{"formula": "SnGe3Se3Te", "sg": "Pm, #6", "case": "+1.8% [100]/[010] shear strain", "xc": "rev-vdW-DF2", "strain energy [meV/atom]": 1.072, "tangential stress [GPa]": 0.736}
{"formula": "m-ZrO2", "case": "-1.5% (001) biaxial strain", "xc": "rigid-ion Morse (force field)", "strain energy [meV/atom]": 8.997, "⟨σ∥⟩ (tension positive) [GPa]": -7.909}
{"formula": "YScFe4", "sg": "F-43m, #216", "case": "-1% (001) biaxial strain", "xc": "SevenNet-l3i5 (machine-learned potential)", "strain energy [meV/atom]": 1.276, "⟨σ∥⟩ (tension positive) [GPa]": -1.366}
{"formula": "Pb2GaSbO6", "sg": "P4/mmm", "case": "+1.5% uniaxial strain along [110]", "xc": "SevenNet-l3i5 (machine-learned potential)", "strain energy [meV/atom]": 2.036, "axial stress under uniaxial loading (tensile positive) [GPa]": 3.340}